Computed values

1. orthorhombic Li2AgSb(100) surface (space group Cmcm), 12.1-Å-thick slab: revPBE+D3(BJ) valence band maximum below the vacuum level 3.21 eV